First-principles data

When carbon bisulfide (space group Pnma) is calculated with DFT-LDA, the lowest zone-center optical phonon frequency (negative if imaginary) is 20.49 cm⁻¹.
When zinc fluorogermanate (space group P$\bar{3}$1c) is calculated with PET-MAD-S 1.6 (machine-learned potential), the lowest zone-center optical phonon frequency (negative if imaginary) is 94.94 cm⁻¹.
When InGe$_{2}$ (space group I4/mmm) is calculated with DFT (PBEsol), the lowest zone-center optical phonon frequency (negative if imaginary) is 46.32 cm⁻¹.
When Sc3Zn2Si4 (space group C2/m) is calculated with SevenNet-l3i5 (machine-learned potential), the lowest zone-center optical phonon frequency (negative if imaginary) is 68.30 cm⁻¹.
We ran MACE-MPA-0 (machine-learned potential) on ordered Mg$_{0.25}$Cd$_{0.25}$Hg$_{0.5}$Te (space group I$\bar{4}$m2) and found that its lowest zone-center optical phonon frequency (negative if imaginary) is 22.79 cm⁻¹.
When Lu$_{2}$ScAlO$_{6}$ (space group C2/m) (uniaxially strained by +3% along [010]) is calculated with DFT (PBEsol), the lowest zone-center optical phonon frequency (negative if imaginary) is -52.35 cm⁻¹, the ⟨ε$_{∞}$⟩ is 4.525 and the directionally averaged long-wavelength refractive index is 2.127.
When Sr$_{2}$Ni$_{3}$ZnGa$_{4}$ (space group P$\bar{4}$m2) is calculated with r2SCAN meta-GGA, the lowest zone-center optical phonon frequency (negative if imaginary) is 50.29 cm⁻¹.
When NpB$_{2}$Ge (space group R$\bar{3}$m) is calculated with PET-OMat-S (machine-learned potential), the lowest zone-center optical phonon frequency (negative if imaginary) is -116.8 cm⁻¹.
When NaCdF$_{3}$ (space group Pm$\bar{3}$m) is calculated with DFT (PBEsol), the lowest zone-center optical phonon frequency (negative if imaginary) is -125.7 cm⁻¹, the ⟨ε$_{∞}$⟩ is 2.242, the threshold energy for strong absorption (10 per micrometer) is 4.688 eV, the reflectance at 589 nm is 4.083 %, the real part of the complex refractive index at 589 nm is 1.506 and the absorption index k at 589 nm is 0.000.
When VPt3S3Se5 (space group P3m1) is calculated with r2SCAN+D3(BJ), the lowest zone-center optical phonon frequency (negative if imaginary) is -66.34 cm⁻¹.
When Cd$_{2}$Mg$_{4}$S$_{3}$Se$_{3}$ (space group P3m1) is calculated with r2SCAN meta-GGA, the lowest zone-center optical phonon frequency (negative if imaginary) is 26.43 cm⁻¹.
When VPt$_{7}$Ge$_{2}$ (space group I4/mmm) is calculated with MACE-MPA-0 (machine-learned potential), the lowest zone-center optical phonon frequency (negative if imaginary) is 55.04 cm⁻¹.
We ran PET-MAD-S 1.6 (machine-learned potential) on InB$_{4}$N$_{3}$P$_{2}$ (space group R3m) and found that its lowest zone-center optical phonon frequency (negative if imaginary) is 90.63 cm⁻¹.
When CaMnF6 (space group P312) is calculated with PET-OMat-S+D3(BJ) (machine-learned potential), the lowest zone-center optical phonon frequency (negative if imaginary) is 88.82 cm⁻¹.
When Y$_{3}$ScGeBiSe$_{2}$ (space group Pm) is calculated with HSE06 hybrid DFT, the lowest zone-center optical phonon frequency (negative if imaginary) is 73.91 cm⁻¹.
When CaOF (space group C2/m) is calculated with PBEsol+D3(BJ)-ATM, the lowest zone-center optical phonon frequency (negative if imaginary) is 145.5 cm⁻¹, the ⟨ε$_{∞}$⟩ is 2.769 and the directionally averaged long-wavelength refractive index is 1.664.